r2SCAN gives CsO2Rh in C2/m a bulk modulus B0 of 36 GPa.
r2SCAN predicts that MnPdRhSb in F-43m has a bulk modulus B0 of 154 GPa.
PBE predicts that KNa2AuO2 in Pnnm has a bulk modulus B0 of 32 GPa.
r2SCAN gives HgPtY in Pnma a bulk modulus B0 of 106 GPa.